| Formula | Symmetry | Case | Theory | Remark | Result |
|---|---|---|---|---|---|
| diamond (carbon) | - | sulfur–sulfur defect pair (SC–SC), most favourable atomic arrangement for each defect charge | DFT-HSE06 | - | lowest principal value of the elastic dipole (positive if it expands the crystal) (charge +1, Fermi level at the valence band top) 28.8 eV; middle principal value of the elastic dipole (positive if it expands the crystal) (charge +1, Fermi level at the valence band top) 31.7 eV; highest principal value of the elastic dipole (positive if it expands the crystal) (charge +1, Fermi level at the valence band top) 73.2 eV |
| 4H-silicon carbide | P6$_3$mc, #186 | carbon–carbon defect pair (C$_{\mathrm{i}}$–C$_{\mathrm{Si}}$), most favourable atomic arrangement for each defect charge | DFT-HSE06 | not checked against measurements | lowest principal value of the elastic dipole (positive if it expands the crystal) (charge +1, Fermi level at the valence band top) -9.8 eV; middle principal value of the elastic dipole (positive if it expands the crystal) (charge +1, Fermi level at the valence band top) -8.4 eV; highest principal value of the elastic dipole (positive if it expands the crystal) (charge +1, Fermi level at the valence band top) 20.2 eV |
| rhombohedral LaAlO3 | R-3c | N on O's site next to N on O's site, in its lowest form at each charge | DFT-r2SCAN | rough, as the host's stress is far from linear; the supercell may bias an open shell's anisotropy; not checked against measurements | lowest principal value of the elastic dipole (positive if it expands the crystal) (charge +3, Fermi level at the valence band top) 15.4 eV; middle principal value of the elastic dipole (positive if it expands the crystal) (charge +3, Fermi level at the valence band top) 19.0 eV; highest principal value of the elastic dipole (positive if it expands the crystal) (charge +3, Fermi level at the valence band top) 20.5 eV |
| rutile tin dioxide | P4$_2$/mnm, #136 | niobium–indium defect pair (NbSn–InSn), most favourable atomic arrangement for each defect charge | HSEsol | not checked against measurements | lowest principal value of the elastic dipole (positive if it expands the crystal) (charge 0) 1.7 eV; middle principal value of the elastic dipole (positive if it expands the crystal) (charge 0) 1.7 eV; highest principal value of the elastic dipole (positive if it expands the crystal) (charge 0) 3.5 eV |
| gallium nitride (GaN) | - | fluorine–indium defect pair (F$_{\mathrm{i}}$–In$_{\mathrm{Ga}}$), most favourable atomic arrangement for each defect charge | DFT-HSE06 | not checked against measurements | lowest principal value of the elastic dipole (positive if it expands the crystal) (charge -1, Fermi level at the valence band top) 17.6 eV; middle principal value of the elastic dipole (positive if it expands the crystal) (charge -1, Fermi level at the valence band top) 18.6 eV; highest principal value of the elastic dipole (positive if it expands the crystal) (charge -1, Fermi level at the valence band top) 19.5 eV |
| aluminum nitride (AlN) | - | silicon–hafnium defect pair (SiAl–HfAl), most favourable atomic arrangement for each defect charge | DFT-HSE06 | not checked against measurements | lowest principal value of the elastic dipole (positive if it expands the crystal) (charge -1, Fermi level at the valence band top) 8.0 eV; middle principal value of the elastic dipole (positive if it expands the crystal) (charge -1, Fermi level at the valence band top) 18.8 eV; highest principal value of the elastic dipole (positive if it expands the crystal) (charge -1, Fermi level at the valence band top) 22.4 eV |
| HfZrO4 | Pc | Al on Zr's site next to F on O's site, an ordered alloy, in its lowest form at each charge | DD-r2SCAN | the supercell may bias an open shell's anisotropy; not checked against measurements | lowest principal value of the elastic dipole (positive if it expands the crystal) (charge -1, Fermi level at the valence band top) -5.2 eV; middle principal value of the elastic dipole (positive if it expands the crystal) (charge -1, Fermi level at the valence band top) -0.2 eV; highest principal value of the elastic dipole (positive if it expands the crystal) (charge -1, Fermi level at the valence band top) 5.3 eV |
| hafnon (hafnium silicate) | - | interstitial nickel (Ni$_{\mathrm{i}}$), at the lowest point of the migration energy curve | DFT-PBEsol | the supercell may bias an open shell's anisotropy; not checked against measurements | lowest principal value of the elastic dipole (positive if it expands the crystal) (charge +2, Fermi level at the valence band top) 6.4 eV; middle principal value of the elastic dipole (positive if it expands the crystal) (charge +2, Fermi level at the valence band top) 6.7 eV; highest principal value of the elastic dipole (positive if it expands the crystal) (charge +2, Fermi level at the valence band top) 14.9 eV |
| β-Ga2O3 | C2/m | Ca on Ga's site next to a vacancy of O, in its lowest form at each charge | DD-r2SCAN | the supercell may bias an open shell's anisotropy; not checked against measurements | lowest principal value of the elastic dipole (positive if it expands the crystal) (charge +2, Fermi level at the valence band top) 2.4 eV; middle principal value of the elastic dipole (positive if it expands the crystal) (charge +2, Fermi level at the valence band top) 9.1 eV; highest principal value of the elastic dipole (positive if it expands the crystal) (charge +2, Fermi level at the valence band top) 9.9 eV |
| zinc telluride (ZnTe) | - | zinc-site nickel (NiZn), most favourable atomic arrangement for each defect charge | DFT-r2SCAN | not checked against measurements | lowest principal value of the elastic dipole (positive if it expands the crystal) (charge 0) -2.9 eV; middle principal value of the elastic dipole (positive if it expands the crystal) (charge 0) -2.9 eV; highest principal value of the elastic dipole (positive if it expands the crystal) (charge 0) 0.4 eV |
| α-alumina | R-3c, #167 | oxygen–gallium defect pair (O$_{\mathrm{i}}$–Ga$_{\mathrm{Al}}$), most favourable atomic arrangement for each defect charge | DFT-HSE06 | not checked against measurements | lowest principal value of the elastic dipole (positive if it expands the crystal) (charge -2, Fermi level at the valence band top) 5.9 eV; middle principal value of the elastic dipole (positive if it expands the crystal) (charge -2, Fermi level at the valence band top) 30.3 eV; highest principal value of the elastic dipole (positive if it expands the crystal) (charge -2, Fermi level at the valence band top) 32.3 eV |
| monoclinic HfO2 | P21/c | Mg on Hf's site next to Sc on Hf's site, in its lowest form at each charge | DFT-HSE06 | the pair may not be bound; not checked against measurements | lowest principal value of the elastic dipole (positive if it expands the crystal) (charge -3, Fermi level at the valence band top) -1.8 eV; middle principal value of the elastic dipole (positive if it expands the crystal) (charge -3, Fermi level at the valence band top) -1.3 eV; highest principal value of the elastic dipole (positive if it expands the crystal) (charge -3, Fermi level at the valence band top) 12.2 eV |
| tetragonal germanium dioxide | - | germanium-site mercury (HgGe), most favourable atomic arrangement for each defect charge | DFT-r2SCAN | the supercell may bias an open shell's anisotropy; not checked against measurements | lowest principal value of the elastic dipole (positive if it expands the crystal) (charge -1, Fermi level at the valence band top) 16.4 eV; middle principal value of the elastic dipole (positive if it expands the crystal) (charge -1, Fermi level at the valence band top) 27.7 eV; highest principal value of the elastic dipole (positive if it expands the crystal) (charge -1, Fermi level at the valence band top) 32.8 eV |
| anatase (titanium dioxide) | - | interstitial lanthanum (La$_{\mathrm{i}}$), at the lowest point of the migration energy curve | DFT-PBEsol | a rival form or path lies close; not checked against measurements | lowest principal value of the elastic dipole (positive if it expands the crystal) (charge +3, Fermi level at the valence band top) 37.1 eV; middle principal value of the elastic dipole (positive if it expands the crystal) (charge +3, Fermi level at the valence band top) 50.9 eV; highest principal value of the elastic dipole (positive if it expands the crystal) (charge +3, Fermi level at the valence band top) 52.0 eV |
| cubic yttrium oxide | - | silicon–calcium defect pair (SiY–CaY), most favourable atomic arrangement for each defect charge | DFT-HSE06 | the supercell may bias an open shell's anisotropy; not checked against measurements | lowest principal value of the elastic dipole (positive if it expands the crystal) (charge +1, Fermi level at the valence band top) -10.2 eV; middle principal value of the elastic dipole (positive if it expands the crystal) (charge +1, Fermi level at the valence band top) -7.6 eV; highest principal value of the elastic dipole (positive if it expands the crystal) (charge +1, Fermi level at the valence band top) -4.7 eV |
| cuprite cuprous oxide | - | hydrogen–zinc defect pair (H$_{\mathrm{i}}$–Zn$_{\mathrm{Cu}}$), most favourable atomic arrangement for each defect charge | DD-r2SCAN | the supercell may bias an open shell's anisotropy; not checked against measurements | lowest principal value of the elastic dipole (positive if it expands the crystal) (charge +1, Fermi level at the valence band top) 2.2 eV; middle principal value of the elastic dipole (positive if it expands the crystal) (charge +1, Fermi level at the valence band top) 3.4 eV; highest principal value of the elastic dipole (positive if it expands the crystal) (charge +1, Fermi level at the valence band top) 4.8 eV |